Computed values

SiO2-covered Si(001) strained by 1.5% in biaxial compression, Si atom (bonded to 3 O at 1.61 to 1.63 Å and 1 Si at 2.32 Å; 0.5 Å into the Si from the interface) in a stack
functional: HSE06 ΔSCF
remark: atoms' shifts narrowly missed their lab check; one small model of the interface; the frozen core made Si's shifts 12% too large in test molecules
core-level Si 2p binding-energy shift (relative to the mean line inside the Si): 2.22 eV